Computed values

Cd3Hg3S3Te2Se [P31m]
functional: GGA-PBEsol
highest phonon frequency at q = 0 for the cell used in the calculation: 263.6 cm⁻¹
mixing enthalpy with respect to P3m1 CdHgSTe and P3m1 CdHgSSe: -0.873 meV per atom

Sn4S5Se3 [Cm], neutral Se vacancy (site 2 of 2), 24-atom cell, from the pure elements
functional: MACE-MPA-0+D3(BJ) (machine-learned potential)
formation energy E_f: 1.6 eV

ScAl3C3 [P63/mmc]
functional: HSE
calculated largest gap near EF: 0.729 eV
calculated energy of the lowest unoccupied state relative to the highest occupied state: 0.729 eV

Pt3Te2Se2S2 [P1]
functional: GGA-PBE
remark: doubtful
electronic DOS in a window of about ±0.4 eV centered on the Fermi energy: 0.263 states/eV per atom

In [I4/mmm], (101) surface, 16.6 Å film
functional: PET-OMat-S (machine-learned potential)
surface energy γ: 0.3 J m-2
experimental value: In (I4/mmm): mean surface energy 0.63 J/m² (generally measured just below melting point)

KNa2SbS4 [I-42m], (001) surface, 7.8 Å film
functional: r²SCAN
electron affinity (EA): 3.6 eV

Co2AlSi2 [P-3m1], (11-20) surface plane, 3.9 Å thick layer
functional: GGA-PBE
remark: doubtful: it includes the strain energy of another functional's geometry
surface energy γ: 1.7 J m-2

AlInGa8Sb10 [Pm]
functional: r²SCAN
remark: doubtful: it includes the strain energy of another functional's geometry
mixing enthalpy with respect to R3m InGa4Sb5 and R3m AlGa4Sb5: -1.226 meV per atom

rocksalt InN [Fm-3m]
functional: WC
remark: doubtful
electronic DOS in a window of about ±0.2 eV centered on the Fermi energy: 0.009 states/eV per atom

Sn2CGe [R3m], (11-20) surface plane, 7.9 Å thick layer
functional: RPBE
electron affinity (EA): 3.9 eV

YPdAl [P31m], Zn substituting for Pd (9-fold site), 1 in 9
functional: GGA-PBEsol
electronic DOS in a window of about ±0.4 eV centered on the Fermi energy: 0.664 states/eV per atom

Mg2SnSiO6 [R3]
functional: LAK
calculated largest gap near EF: 4.693 eV
calculated energy of the lowest unoccupied state relative to the highest occupied state: 4.693 eV

In6PAs5 [P3m1], neutral In vacancy (site 1 of 6), 36-atom cell, from the pure elements
functional: PET-MAD-S 1.6 (machine-learned potential)
formation energy E_f: 4.0 eV

CuAl5 [P2/m], (001) surface, 20.0 Å film
functional: EAM (force field)
surface energy γ: 0.9 J m-2

TaNbO5 [Pmn21], (100) surface, 3.8 Å film
functional: GGA-PBE
E_vac − E_VBM: 6.6 eV

ZrGeTe4 [Cmc21], neutral Te vacancy (site 1 of 4), 36-atom cell, from the pure elements
functional: MACE-MPA-0 (machine-learned potential)
formation energy E_f: 0.7 eV